Computed values

C (Fd-3m), Ge on C's site next to a vacancy of C, charge -1, spin 1/2, about C2h symmetry, nucleus: C with 4 C at 1.54 to 1.56 Å, 2.46 Å from the atom with the most spin, mean of 4 alike / hybrid DFT (HSE06) / isotropic ¹³C hyperfine coupling a: 8.63 MHz / axial ¹³C hyperfine coupling b (A∥ = a + 2b): 1.69 MHz / net spin on the atom (in its Voronoi cell): 0.012 electrons / net s spin on the atom (in its PAW sphere): 0.001 electrons / net p spin on the atom (in its PAW sphere): 0.008 electrons